DFT results

[PBEsol] orthorhombic CoNi2Al3 [Cmmm, No. 65]: lattice parameter a = 4.047 Å, lattice constant b = 12.15 Å, length of lattice vector c = 2.827 Å, volumetric mass density = 6.145 g cm⁻³, average nearest-neighbor distance ⟨dNN⟩ = 2.460 Å, separation of the closest pair of atoms = 2.451 Å